DFT results

SrAu2P (I-4m2)
functional: DFT-r2SCAN
unscreened Drude plasma frequency ħω_p: 3.31 eV
smallest principal Drude plasma energy ħω_p: 2.82 eV
lowest plasmon energy ħω_pl: 8.80 eV
total solar absorptance of an opaque surface: 63 %
light transmittance τ_v of a 10 nm layer: 53 %
bandwidth of hyperbolic dispersion: 0.00 eV

Y3RuIn2 (Cmmm)
functional: DFT-r2SCAN
unscreened Drude plasma frequency ħω_p: 2.91 eV
smallest principal Drude plasma energy ħω_p: 2.72 eV
lowest plasmon energy ħω_pl: 12.65 eV
total solar absorptance of an opaque surface: 45 %
light transmittance τ_v of a 10 nm layer: 25 %
bandwidth of hyperbolic dispersion: 0.00 eV

Sc2ZrPdO (P4/mmm)
functional: DFT-r2SCAN
unscreened Drude plasma frequency ħω_p: 3.81 eV
lowest plasmon energy ħω_pl: 13.25 eV
total solar absorptance of an opaque surface: 46 %
light transmittance τ_v of a 10 nm layer: 26 %
bandwidth of hyperbolic dispersion: 0.00 eV
mean ε2 over 800–2500 nm (interband only, no Drude term): 26

BaAg3 (Pnma, no. 62)
functional: DFT-r2SCAN
unscreened Drude plasma frequency ħω_p: 3.54 eV
smallest principal Drude plasma energy ħω_p: 3.22 eV
lowest plasmon energy ħω_pl: 7.73 eV
LSPR quality factor −ε′/ε″ (λ = 633 nm): 0.49
total solar absorptance of an opaque surface: 39 %
light transmittance τ_v of a 10 nm layer: 36 %